## Co2NiSi6 (Immm), neutral Co-on-Ni antisite defect (Co(Ni)), 36-atom cell
PBE results
mean density of states in a window of roughly ±0.4 eV centred on E_F: 0.278 states/eV per atom

## Na3CaYSe4 (P-43m), Pb substitutional on Y (Pb(Y)), 1 in 4
PBEsol results
substitution energy E_sub: 4.19 eV

## ordered Hf0.25Ti0.75O2 (Cmmm), neutral vacant Ti site (Va(Ti)) (site 2 of 2), 24-atom cell
PBE results
remark: doubtful: the moment doesn't fit the electron count, so bands are partly filled on this k-mesh
computed widest gap in the density of states around E_F: 1.974 eV
computed highest occupied to lowest unoccupied eigenvalue gap: 0.000 eV

## Cs4LiFeBr8 (P4/mmm)
PBE0 results
remark: doubtful
computed widest gap in the density of states around E_F: 1.148 eV

## ordered Zr0.5Ti0.5N (P-6m2), (11-20) slab, 4.6 Å film
PBEsol results
work function Φ: 3.53 eV

## Ti2CN (R-3m), Hf substitutional on Ti (Hf(Ti)), 1 in 14
PET-OMAD-S (machine-learned potential) results
substitution energy E_sub: 0.21 eV

## RbO (Immm), (100) slab, 12.5 Å film
HSE06@PBE results
computed direct gap E_g,dir: 2.440 eV

## TaTiC2 (P4/mmm), (110) slab, 4.4 Å film
r²SCAN results
remark: doubtful: it includes the strain energy of another functional's geometry
surface energy σ: 1.93 J/m2

## Rb2MnS2 (Ibam)
HSE06 results
remark: not the ground state
computed widest gap in the density of states around E_F: 2.833 eV
computed highest occupied to lowest unoccupied eigenvalue gap: 2.833 eV
maximum local spin moment: 4.308 μ_B

## ordered Ta0.25Nb0.75Se2 (P2/m), neutral vacant Se site (Va(Se)) (site 3 of 4), 24-atom cell, from the pure elements
WC results
remark: doubtful: it includes the strain energy of another functional's geometry
E_form: 3.34 eV

## niobium iron antimonide half-Heusler, (110) slab, 6.3 Å film
PBE results
remark: doubtful
average nearest-neighbor distance ⟨d_NN⟩: 2.493 Å
slab thickness d between the centres of the outermost atoms: 4.506 Å
minimum distance between any two atoms: 2.414 Å

## Co2Ni3Al5 (Cmmm), neutral Al-on-Ni antisite defect (Al(Ni)) (site 1 of 2), 40-atom cell
LDA results
mean density of states in a window of roughly ±0.4 eV centred on E_F: 0.461 states/eV per atom

## In2AlGaMg2O8 (Pm)
SevenNet-0 (machine-learned potential) results
formation enthalpy: -2.24 eV per atom

## VS2 (vanadium disulfide) (P-3m1)
LDA results
mean density of states in a window of roughly ±0.2 eV centred on E_F: 0.685 states/eV per atom
average band velocity magnitude at E_F: 3.428 10⁵ m/s

## ScTaO4 (scandium tantalate) (Cmmm)
PBEsol results
V/N: 11.8 Å3/atom

## ordered Ge0.625Si0.375 (P3m1), neutral Ge-on-Si antisite defect (Ge(Si)) (site 2 of 3), 32-atom cell, Ge-rich
PBEsol results
E_form: 0.08 eV

## SnGeSe4 (P2/m), sheet, 1 layer
PBE+D3(BJ) results
formation enthalpy: -0.16 eV per atom

## ordered Ta0.5Nb0.5N (Amm2)
PW91 results
remark: doubtful: it includes the strain energy of another functional's geometry
formation enthalpy: -1.15 eV per atom

## YScIn2N4 (C2/m), (010) slab, 5.0 Å film
MACE-MPA-0+D3(BJ) (machine-learned potential) results
surface energy σ: 2.25 J/m2

## In (indium), thin (10-11)-oriented layer, about 12 Å thick, with Sn for the outermost In
PBE+rVV10L results
work function Φ: 4.18 eV

## CuInSTe (R3m), (11-20) slab, 6.3 Å film
PBEsol results
surface energy σ: 0.37 J/m2

## WRuN (P4/nmm), neutral vacant W site (Va(W)), 24-atom cell, from the pure elements
r²SCAN results
E_form: -1.19 eV

## fluorite-type LaH2 (Fm-3m), neutral H vacancy, 48-atom cell
PBEsol results
mean density of states in a window of roughly ±0.4 eV centred on E_F: 0.347 states/eV per atom

## TaSnS2Se2 (Pm)
r2SCAN+D3(BJ) results
average layer spacing d_avg: 5.953 Å

## L10 PdPt (P4/mmm)
PBE results
bulk elastic modulus: 210 GPa

## IrBr3 (iridium(III) bromide) (C2/m), 2D slab, 2 layers
r2SCAN+rVV10 results
ionization potential (IP): 5.97 eV

## Ga2O3, (100) film, about 12 Å thick, with In for the outermost Ga
rSCAN results
conduction band minimum below the vacuum level: 4.36 eV

## Hf2Zr4CN5 (C2/m)
r²SCAN results
mass density: 9.240 g/cm3
average nearest-neighbor distance ⟨d_NN⟩: 2.272 Å
length of lattice vector a: 14.13 Å
length of lattice vector b: 3.243 Å
c-axis lattice parameter: 6.479 Å
lattice parameter β (conventional cell): 103.3 degrees

## BaPtP (P213), Te substitutional on P (Te(P)), 1 in 8
PBE results
substitution energy E_sub: 0.41 eV

## WMo2 (P-3m1), (10-10) slab, 7.6 Å film
r²SCAN results
mean density of states in a window of roughly ±0.2 eV centred on E_F: 0.767 states/eV per atom

## ZrO2 (Pnma)
PBE results
computed widest gap in the density of states around E_F: 4.081 eV
computed highest occupied to lowest unoccupied eigenvalue gap: 4.081 eV
lab value: ZrO2 (phase not stated): band gap 5.8 eV

## TaMoSeS3, sheet
r2SCAN+rVV10 results
remark: doubtful
work function Φ: 6.06 eV